Q: What does r2SCAN+rVV10 give for Ga2PbTe [I-42d]?
A: The volumetric mass density is 6.38 g/cm^3, the E_compound − E_competing phases is 185 meV per atom, the cohesive energy per atom is 2.98 eV per atom and the density of states at the Fermi level is 0.00 per eV per atom.

Task: estimate the r2SCAN result for a (11-20)-oriented surface of Mn3Co4Ge [R-3m].
Answer: work function Φ 4.44 eV

Q: What does r2SCAN give for a (2 0 -1)-oriented surface of TiW4 [C2/m]?
A: The E_surf is 3.42 J m-2.

Q: What does r2SCAN give for W2NiP3 [C2/m]?
A: The intermediate principal plasma energy normalized to the largest is 0.78, the integrated solar absorptance A_sol of an optically flat surface is 46 %, the T_vis (daylight, 200 nm thick film) is 0.00 %, the localized surface plasmon resonance quality factor −ε1/ε2 at 555 nm is 0.00, the power reflection coefficient at 555 nm is 51 % and the difference in %R between polarizations (λ = 555 nm) is 2 points.